DFT results

When lithium metagermanate (space group Imm2) is calculated with r²SCAN, the orientationally averaged effective hole mass (harmonic average) is 2.193 mₑ.

When C6H3F3 (space group C2/c) (at 3 gigapascals) is calculated with r2SCAN+D4 (remark: doubtful), the orientationally averaged effective hole mass (harmonic average) is 6.760 mₑ.